crystal  space group  functional  volume [Å³/atom]
CuGe2P3  Cc  r2SCAN+D3(BJ)-ATM  19
PdAg2F5 (palladium silver fluoride)  C2/c  DFT (PBEsol)  14
SrAlGaS4 (strontium aluminum gallium sulfide)  I222  PET-OMat-S (machine-learned potential)  24
Ca5Li intermetallic  P-1  DFT (PBEsol)  37